## bare WC(0001), ending in W, ordered monolayer of the phosphonic acid C8H19O3P (R-PO(OH)2 → RPO3H* + ½ H2, R = octyl), surface density 3.42 molecules per nm², 1 in each cell
rev-vdW-DF2 results
remark: this kind of calculation missed its lab check; such tilts were far too large
tail tilt angle θ from the surface normal: 53 degrees